Calculated properties

| Compound | Space group | Case | Functional | Work function [eV] |
|---|---|---|---|---|
| MoPtNi<sub>2</sub>(100) slab | I-4m2, #119 | 7.3 Å slab | DFT-r2SCAN | 5.0 |